- Cl adatom on Co/Si-terminated CoSi(100) with 3.4 CO per nm² preadsorbed, surface cell area 1.17 nm²: rev-vdW-DF2 net Bader charge of the adsorbate -0.65 e, ΔΦ (after minus before adsorption) 0.08 eV, top harmonic vibrational frequency of the adsorbed species 259 cm^-1
- Co(C2HO4)(H2O)5²⁺ (aq), octahedral, singlet, ligand bound by 1 carboxyl O, protonated at carboxyl O; ligand, in any protonation state: oxalate: ωB97M-V/SMD//B3LYP-D4 with no outer waters Co–O(carboxyl) Wiberg bond index 0.43, min. Co–O(aqua) Wiberg bond order (WBO) 0.32, highest Wiberg bond index (WBI) between Co and a coordinated water molecule 0.39
- alpha-alumina (R-3c, rhombohedral), technetium-for-aluminum substitution, charge +3, spin 1/2, about C1 symmetry, nucleus: Al with 6 O at 1.84 to 1.95 Å, 3.35 Å from the atom with the most spin: r2SCAN on HSE06 geometries (remark: the isotropic part lacks core polarization) ²⁷Al isotropic hyperfine coupling constant 9.94 MHz, ²⁷Al dipolar hyperfine coupling b (A∥ = a_iso + 2b) 1.59 MHz
- hexagonal La2O3 (P-3m1), Sr on La's site next to interstitial H, charge -1, spin 1/2, about Cs symmetry, nucleus: La with 7 O at 2.32 to 2.77 Å, 4.78 Å from the atom with the most spin, mean of 2 alike: PBEsol on HSE06 geometries (remark: this charge is never the stable one; the isotropic part lacks core polarization) ¹³⁹La Fermi contact hyperfine coupling 29.6 MHz, anisotropic ¹³⁹La hyperfine coupling constant b (A∥ = a + 2b) 5.24 MHz
- reaction MoCl5(g) + 9 SiH3Cl(g) → MoSi2(s) + 7 SiCl2(g) + 27/2 H2(g): optB88-vdW//rev-vdW-DF2 (remark: this method missed its lab check, putting depositions too far uphill) Gibbs free energy change at 400 °C for gaseous reactants and products each at 1 bar -4.43 eV
- silicon carbide (P63mc, hexagonal), wurtzite, (0001)[1-100] shear, all other stress components relaxed: DFT (r2SCAN) (remark: this method missed its lab check) ideal shear strength τ_max (first peak of true stress vs. strain) 36.7 GPa, normalized ideal shear strength τ_max/G 0.222
- cation-codoped polar orthorhombic HfO2 containing Ca (6.25% of cation sites) and Nb (12.5% of cation sites), zero stress, single Hf26Nb4Ca2O64 SQS, lowest-energy unconstrained switching path found, 32 f.u. reversed: r2SCAN+rVV10 (remark: not checked against measurements) polarization switching barrier 45.6 meV per formula unit
- amorphous In-Ga oxide (In:Ga = 2:1), O atom (bonded to 2 In and 1 Ga; 3.13 Å from the defect) at an O vacancy (charge +2; the missing O was bonded to 2 In and 2 Ga; nearest metals In at 2.1 Å, Ga at 2.2 Å, In at 2.2 Å, Ga at 2.5 Å and Ga at 3.7 Å): DFT (r2SCAN) (remark: such values missed their lab check; a learned potential made the glass) C_Q(¹⁷O) 5.65 MHz, EFG asymmetry parameter η 0.72